Simulation summary

Within DFT-r2SCAN, CaCuO2 (P4/mmm) is found to have an average DOS within approximately ±0.2 eV of the Fermi level of 0.172 states/eV per atom and an average v_F of 6.839 10⁵ m/s.